Computed values

| Compound | Space group | Method | Formation energy from the elements [eV/atom] | lab value |
|---|---|---|---|---|
| Mn2AlSbO6 | R3 | r2SCAN+U | -2.28 | - |
| Ta₃NbWB₅ | Amm2 | GGA-PBE | -0.74 | - |
| MgCrO₄ (magnesium chromate) | P3₁21 | GGA-PBE | -2.12 | MgCrO4 (phase not stated): formation enthalpy -1342.8 kJ/mol (298 K) |
| ThCr2Si2-type SrPd2Sb2 | I4/mmm | r2SCAN+rVV10 | -0.81 | - |